compound	functional	remark	ideal work of separation [J m⁻²]
film of MnAl(001) (P4/mmm) on CoAl2O4(100) (Fd-3m)	r2SCAN+rVV10	this method failed a lab check: work of separation	2.77
P-6m2 NbN(10-10) on F-43m SiGe(110)	r2SCAN+rVV10	this method failed a lab check: work of separation	1.26